the gas-phase reaction ReO3Et → ReO3 + Et by ωB97M-V//PBE0-D3(BJ) → ΔH_diss(298 K) of the bond 320.2 kJ mol⁻¹, free energy change ΔG for the reaction at 298 K, 1 bar 264 kJ mol⁻¹, free energy change ΔG for the reaction at 500 K, 1 bar 226 kJ mol⁻¹, free energy change ΔG for the reaction at 700 K, 1 bar 188 kJ mol⁻¹
gas-phase dissociative electron attachment e⁻ + SH(OiPr) → SH + OiPr⁻ by PBE0-D3(BJ)//ωB97X-D3(BJ) (remark: not checked against measurements) → thermochemical reaction threshold ΔE(0 K) 0.86 eV
dissociative electron ionisation of an isolated GaH₃(AsH₃) molecule giving neutral GaH₂(AsH₃), H⁺ and 2 outgoing electrons by CCSD(T)//ωB97X-D3(BJ) (remark: not checked against measurements) → thermochemical reaction threshold ΔE(0 K) 17.06 eV
CH₃CH₂CH₂CH₂(ads) on Rh(111) by r2SCAN+rVV10//rev-vdW-DF2 (remark: the same calculation in rev-vdW-DF2 missed its lab check; the slab's lower magnetic state isn't used) → formation energy ΔEf with respect to gaseous CH₄ and H₂ 2.06 eV
reduced-density amorphous InGaZnO₄ (ρ = 5.53 g cm⁻³), Zn atom (bonded to 3 O and 1 H; to 4 O without the defect; 1.78 Å from the defect) at an O vacancy holding one H (charge -1; as H on metal; the missing O was bonded to 2 In, 1 Ga and 1 Zn; nearest metals Zn at 1.9 Å, Ga at 2.0 Å, In at 2.6 Å, In at 2.8 Å and Ga at 3.2 Å) by LAK on r2SCAN geometries (remark: such values missed their lab check; a learned potential made the glass; metals trap two of the electrons, and in HSE06 such forms are almost never as stable as charge +1) → nuclear quadrupole coupling constant C_Q of ⁶⁷Zn -24.3 MHz
two-atom system of uncharged Mo and Sb in free space, state: lowest found, energy reference: free atoms by scalar-relativistic LDA (remark: not checked against measurements) → interatomic potential at 2.4 Å -3.364 eV
gaseous Co(acac)⁺, quartet, cation of: (acetylacetonato)cobalt by B2GP-PLYP-D3(BJ)//ωB97X-D3(BJ) → ΔEel(quartet → doublet) 0.70 eV
monoclinic HfO₂ in #14, As incorporated on the O sublattice, oxygen site having 3 hafnium neighbours, mean distance 2.08 Å, excess of spin-up over spin-down worth 1 μB at charge 0 and 0 μB at charge -1 by HSE06 hybrid DFT (remark: one charge is never the lowest (negative U); the host also self-traps holes; such energies were too low in their lab check) → Eem^vert (h⁺ capture, initial q = -1) 2.55 eV, vertical valence-band-to-defect transition energy, initial charge 0 4.43 eV